Within DFT-PBEsol, LiScRu2O6 [I-42m, No. 121] is found to have a formation energy per atom of -1.6 eV/atom.

Within DFT-PBE, BaGe [Cmcm, No. 63] (remark: doubtful: it includes the strain energy of another functional's geometry) is found to have a formation energy per atom of -0.6 eV/atom.

Co2Pd2SiGe [P3m1, No. 156] was studied in DFT-PBEsol, where its formation energy per atom equals -0.3 eV/atom.

Within optB88-vdW, Sc5Al3N8 [P2/m, No. 10] (remark: doubtful: it includes the strain energy of another functional's geometry) is found to have a formation energy per atom of -1.9 eV/atom.

Ge3C [R3m, No. 160] was studied in DFT-PBEsol (remark: doubtful: it includes the strain energy of another functional's geometry), where its formation energy per atom equals 0.6 eV/atom.

PbZnS2 [R-3m] was studied in DFT (LDA), where its formation energy per atom equals -0.6 eV/atom.

Within PET-OMat-S (machine-learned potential), GaAlBAs3 [P63mc, No. 186] (remark: doubtful: it includes the strain energy of another functional's geometry) is found to have a formation energy per atom of 0.2 eV/atom.

Within DFT-PBEsol, LaInOTe [R3m, No. 160] is found to have a formation energy per atom of -1.7 eV/atom.